{"formula": "ordered Sn0.25Ge0.75O2", "sg": "Immm, no. 71", "xc": "SevenNet-l3i5 (machine-learned potential)", "formation energy [eV per atom]": -1.58}
{"formula": "Co4MoTa", "sg": "P-6m2, no. 187", "xc": "DFT (PBE)", "remark": "doubtful: it includes the strain energy of another functional's geometry", "formation energy [eV per atom]": -0.09}
{"formula": "In2GaAlN4", "sg": "Pm", "xc": "rVV10", "remark": "doubtful: it includes the strain energy of another functional's geometry", "formation energy [eV per atom]": -0.39}
{"formula": "L10 FePd", "sg": "P4/mmm, no. 123", "xc": "SevenNet-0 (machine-learned potential)", "formation energy [eV per atom]": -0.07}
{"formula": "CrMoO12TeW", "sg": "P4, no. 75", "xc": "DFT (PBEsol)", "formation energy [eV per atom]": -1.57}
{"formula": "O8TaV3", "sg": "Pmmm, no. 47", "xc": "DFT-LDA", "remark": "doubtful: it includes the strain energy of another functional's geometry", "formation energy [eV per atom]": -2.89}
{"formula": "CdZn2Ga2O6", "sg": "R3m", "xc": "r2SCAN meta-GGA", "remark": "doubtful: it includes the strain energy of another functional's geometry", "formation energy [eV per atom]": -1.71}
{"formula": "ordered TlCl0.5Br0.5", "sg": "Imma, no. 74", "xc": "DFT (PBEsol)", "formation energy [eV per atom]": -0.91}
{"formula": "Mg3SeTe2", "sg": "P3m1, no. 156", "xc": "DFT (PBEsol)", "formation energy [eV per atom]": -0.93}
{"formula": "CoGe4NiPd2", "sg": "Pm, no. 6", "xc": "MACE-MPA-0 (machine-learned potential)", "formation energy [eV per atom]": -0.36}
{"formula": "CuF4Ga", "sg": "Cmmm, no. 65", "xc": "MS2", "remark": "doubtful: it includes the strain energy of another functional's geometry", "formation energy [eV per atom]": -1.83}
{"formula": "α-Mn2O3", "sg": "Ia-3, no. 206", "xc": "DFT (PBE)", "remark": "doubtful: it includes the strain energy of another functional's geometry", "formation energy [eV per atom]": -1.75, "experiment": "formation enthalpy = -959 kJ/mol, or -1.988 eV/atom (bixbyite, 298 K)"}